compound, system, functional, theoretical E_gap [eV]
Ge3Si3P4As2, "free-standing 2D crystal, in-plane strain: +4%, biaxial", DFT (PBEsol), 1.35
InSbTe3, "free-standing 2D crystal, in-plane strain: -0.75%, biaxial", DFT (PBE), 0.25